Computed values

With DFT-r2SCAN, we obtain for NiTi2O5 (Cmcm) an atomic volume of 11.2 Å^3/atom.